Q: What does r2SCAN+rVV10 give for a neutral C-on-Si antisite (site 4 of 4) in TiSi4C5 in #8 (30-atom cell, from the pure elements) (remark: doubtful: it includes the strain energy of another functional's geometry)?
A: The formation energy is 4.18 eV.

Q: What does DFT (r2SCAN) give for a neutral Ir vacancy in V7Ir in #139 (32-atom cell, V-rich)?
A: The formation energy is 3.11 eV.

Q: What does PET-OMAD-S (machine-learned potential) give for a neutral Sb vacancy (5-fold site) in Sr2Ir4InSb3 in #115 (40-atom cell, from the pure elements)?
A: The formation energy is 3.40 eV.

Task: estimate the r2SCAN+rVV10 result for a neutral Ge vacancy (next to 2 Ge and 2 Si) in Ge2Si3 in #74 (50-atom cell, Ge-rich).
Answer: formation energy 3.45 eV

Task: estimate the optB86b-vdW result for a neutral S-on-Se antisite (site 2 of 4) in Ge6SSe4Te in #156 (36-atom cell, from the pure elements) (remark: doubtful: it includes the strain energy of another functional's geometry).
Answer: formation energy -0.20 eV

Task: estimate the DFT (r2SCAN) result for a neutral Al-on-C antisite (site 1 of 3) in HfTi5AlC3 in #160 (40-atom cell, from the pure elements).
Answer: formation energy 5.93 eV

Task: estimate the DFT (LDA) result for a neutral Ga vacancy in Ga2TaSbO8 in #65 (24-atom cell, from the pure elements) (remark: doubtful: it includes the strain energy of another functional's geometry).
Answer: formation energy 11.12 eV

Q: What does rVV10 give for a neutral Se vacancy in ZrSnS3Se in Cm (36-atom cell, from the pure elements)?
A: The formation energy is 0.73 eV.

Task: estimate the hybrid DFT (HSE06) result for a neutral Zn vacancy (site 6 of 6) in Zn3S2Se in #6 (24-atom cell, from the pure elements) (remark: doubtful: it includes the strain energy of another functional's geometry).
Answer: formation energy 5.05 eV

Q: What does DFT (PBEsol) give for a neutral Sn-on-S antisite (next to 3 In and 1 Sn) in MnSnIn4S8 in R3m (28-atom cell, from the pure elements) (remark: not the ground state)?
A: The formation energy is 2.09 eV.

Task: estimate the PET-OMAD-S (machine-learned potential) result for a neutral Ag vacancy in KAg2SbSe4 in I-42m (32-atom cell, from the pure elements).
Answer: formation energy 0.15 eV

Task: estimate the MS0 result for a neutral Pt vacancy in Pt4InP in #123 (24-atom cell, from the pure elements) (remark: doubtful: it includes the strain energy of another functional's geometry).
Answer: formation energy 1.41 eV